Calculated properties

SrMgAgAl2 in Imm2 by PET-OMat-S (machine-learned potential) -> bulk modulus K 46 GPa
FH2K3 in Immm by PET-MAD-S 1.6 (machine-learned potential) -> bulk modulus K 20 GPa
Hf4Ni3P8 in P-4m2 by PBEsol -> bulk modulus K 167 GPa
Co2Ni3 in C2/m by MACE-MPA-0 (machine-learned potential) -> bulk modulus K 221 GPa